Compound & Case & Theory & As-O(carboxy) bond length [Å] & Shortest As–OH bond length [Å] & Maximum As–OH bond distance [Å] \\
\hline
[As(C₃H₃O₄)₂(OH)₄]− in water & octahedral, singlet, ligand bound by 2 carboxyl O, protonated at carboxyl O ×2; ligand, in any protonation state: malonate & B3LYP-D4/C-PCM with no outer waters & 2.014 & 1.786 & 1.820 \\